PBEsol run on CuAl2O4 in I41/amd, Zn substitutional on Cu (ZnCu), 1 out of 4 finished: cell length a = 5.717 Å, c lattice constant = 8.078 Å, mean distance between the dopant and its 4 nearest neighbours = 1.944 Å, lattice volume change on a per-atom basis = 0.141 %